Computed values

crystal  space group  theory  bulk elastic modulus [GPa]
Rh4Al9In3  P1  PET-OMat-S (machine-learned potential)  109